Calculated properties

* wurtzite aluminum nitride in P63mc, complex formed by a Mg substitutional on Al and a S substitutional on N (Mg_Al–S_N), lowest-energy configuration for each charge state: HSE06 (remark: not checked against measurements) trap level Et − Ev (0/+) 0.29 eV, pressure coefficient of the (+1/0) transition level relative to the valence band maximum -2 meV/GPa, shift per unit pressure of the (+1/0) trap depth measured from the conduction band edge, EC − ET 45 meV/GPa
* monoclinic arsenic triselenide in P21/c, Rh substitutional on As (Rh_As), Wyckoff position 4e, coordinated by 3 Se at 2.42 Å on average: DD-RSH-CAM (remark: less sure for a partly filled d or f shell; a charge may not be stable) trap level Et − Ev (0/2+) 0.15 eV, trap depth Ec − Et (0/2+) 2.00 eV, trap level Et − Ev (4-/-) 2.05 eV, trap depth Ec − Et (4-/-) 0.11 eV
* 4H-SiC in P63mc, Sc on Si's site next to vanadium (V, which isn't a vacancy) on Si's site, on the quasi-cubic site of Si and the quasi-cubic site of Si, net spin 1 μB at charge -1 and 2 μB at charge -2: HISS (remark: the pair isn't bound at some charges; this method missed its lab check) trap level Et − Ev (2-/-) 2.74 eV, trap depth Ec − Et (2-/-) 0.94 eV
* θ-alumina, complex formed by a Hf substitutional on Al and a vacancy on the Al sublattice (Hf_Al–V_Al), lowest-energy configuration for each charge state: HSE06 (remark: the spin is unsure; its two charges lie on unlike sites or axes; not checked against measurements) trap level Et − Ev (-/0) 1.30 eV, pressure coefficient of the (0/-1) transition level relative to the valence band maximum 7 meV/GPa, shift per unit pressure of the (0/-1) trap depth measured from the conduction band edge, EC − ET 39 meV/GPa
* alpha-gallium nitride, complex formed by a B substitutional on Ga and a Fe substitutional on Ga (B_Ga–Fe_Ga), spin state with total moment 5 μB for defect charge 0 and 4 μB for defect charge -1: HSE06 trap level Et − Ev (-/0) 2.56 eV, trap depth Ec − Et (-/0) 0.65 eV
* orthorhombic silicon carbodiimide nitride (Si2CN4) in Aea2, Ru interstitial (Ru_i): HSE06 (remark: a lower state may be missing; less sure for a partly filled d or f shell; a charge may not be stable; the host's gap may be too narrow; this method missed its lab check) trap level Et − Ev (-/0) 3.82 eV, trap depth Ec − Et (-/0) 1.96 eV, trap level Et − Ev (2-/-) 3.92 eV, trap depth Ec − Et (2-/-) 1.86 eV
* diamond cubic silicon in Fd-3m, C interstitial (C_i), spin state with total moment 1 μB for defect charge +1 and 0 μB for defect charge 0: HISS (remark: this method missed its lab check) trap level Et − Ev (0/+) 0.51 eV, trap depth Ec − Et (0/+) 0.91 eV; vs measured: Si (Fd-3m): defect level above the valence band = 0.27 eV (for C, interstitial C, donor), defect level below the conduction band = 0.9 eV (for C, donor (+/0), interstitial)
* cubic Mg3CdTe4 in P-43m, Cr substitutional on Mg (Cr_Mg), ordered phase of the alloy: HSE06 (remark: spin-orbit coupling matters here, and is left out; less sure for a partly filled d or f shell; the host's gap may be too narrow; this method missed its lab check) trap level Et − Ev (0/+) 0.35 eV, trap depth Ec − Et (0/+) 2.41 eV, trap level Et − Ev (-/0) 1.91 eV, trap depth Ec − Et (-/0) 0.84 eV
* orthorhombic MgZnO2 in Pmc21, Pd interstitial (Pd_i), ordered phase of the alloy: HSE06 (remark: a lower state may be missing; less sure for a partly filled d or f shell; the host's gap may be too narrow; this method missed its lab check) trap level Et − Ev (2+/3+) 0.32 eV, trap depth Ec − Et (2+/3+) 3.54 eV, trap level Et − Ev (+/2+) 1.31 eV, trap depth Ec − Et (+/2+) 2.55 eV, trap level Et − Ev (0/+) 2.17 eV, trap depth Ec − Et (0/+) 1.70 eV
* 3R-molybdenum disulfide in R3m, Ir substitutional on Mo (Ir_Mo): HSE06 (remark: spin-orbit coupling matters here, and is left out; less sure for a partly filled d or f shell; a charge may not be stable) trap level Et − Ev (2-/-) 1.25 eV, trap depth Ec − Et (2-/-) 0.04 eV
* monoclinic hafnium oxide, complex formed by a Ba substitutional on Hf and a Ta substitutional on Hf (Ba_Hf–Ta_Hf), spin state with total moment 1 μB for defect charge +2 and 0 μB for defect charge +1: HISS (remark: the host itself traps this carrier about as well; this method missed its lab check) trap level Et − Ev (+/2+) 1.01 eV, trap depth Ec − Et (+/2+) 5.56 eV
* zinc-blende boron phosphide, Gd substitutional on B (Gd_B): G₀W₀@r2SCAN + r2SCAN relaxation energies (remark: not converged with the cell's size; not checked against measurements; 4f levels left out) trap level Et − Ev (0/+) 0.48 eV